{"formula": "bare ruthenium(0001)", "case": "reaction HfCl4 → HfCl3* + Cl* at a full inhibitor layer of butyltrihydroxysilane (bound by Si(nBu)(OH)3 → SiC4H11O3* + ½ H2; 5.1 per nm²), less one molecule per cell,, surface cell area 1.57 nm²", "xc": "r²SCAN+rVV10", "remark": "the reference layer relaxed to a lower form", "Bader charge of the reacting Ru atom at the transition state [e]": 0.07, "Bader charge of the reacting Hf atom at the transition state [e]": 2.57, "Bader charge of the reacting Cl atom at the transition state [e]": -0.72}